DFT results

We ran r2SCAN+rVV10 on the reaction Hf(MeCp)2Me2 → C14H19Hf* + H* (by C-H scission; Hf(MeCp)2Me2 = dimethylbis(methylcyclopentadienyl)hafnium) at a full inhibitor layer of aniline (bound by aniline → C6H6N* + ½ H2; 2.0 per nm²), less one molecule per cell, on W (110), bare (simulation cell cross-section 1.48 nm²) (remark: an unconfirmed saddle) and found that its reacting C···H separation at the transition state is 1.52 Å, its reacting H···W separation at the transition state is 1.89 Å and its reacting C···W separation at the transition state is 2.28 Å.
When the reaction Ru(tmm)(CO)3 → C7H5O3Ru* + H* (by C-H scission; Ru(tmm)(CO)3 = tricarbonyl(trimethylenemethane)ruthenium) at a full inhibitor layer of (dimethylamino)trimethylsilane (bound by SiMe3(NMe2) → SiC5H14N* + ½ H2; 2.0 per nm²) on Co (0001), bare (simulation cell cross-section 1.47 nm²) is calculated with r2SCAN+rVV10 (remark: the inhibitors move aside, over an unknown barrier), the reacting C···H separation at the transition state is 1.60 Å, the reacting H···Co separation at the transition state is 1.55 Å and the reacting C···Co separation at the transition state is 1.97 Å.
When the reaction Hf(NMe2)4 → C8H23HfN4* + H* (by C-H scission; Hf(NMe2)4 = tetrakis(dimethylamido)hafnium) at a full inhibitor layer of CF3COOH (bound by CF3COOH → C2O2F3* + ½ H2; 6.3 per nm²), less one molecule per cell, on Ru (0001), bare (simulation cell cross-section 1.57 nm²) is calculated with r2SCAN+rVV10, the reacting C···H separation at the transition state is 1.63 Å, the reacting H···Ru separation at the transition state is 1.77 Å and the reacting C···Ru separation at the transition state is 2.94 Å.
We ran r2SCAN+rVV10 on the reaction Mo(PhEt)2 → C16H19Mo* + H* (by C-H scission; Mo(PhEt)2 = bis(ethylbenzene)molybdenum) at a full inhibitor layer of 3-hexyne (bound by hexyne → C6H9* + ½ H2; 3.3 per nm²), less one molecule per cell, on Mo (110), bare (simulation cell cross-section 1.54 nm²) and found that its reacting C···H separation at the transition state is 1.56 Å, its reacting H···Mo separation at the transition state is 1.88 Å and its reacting C···Mo separation at the transition state is 2.44 Å.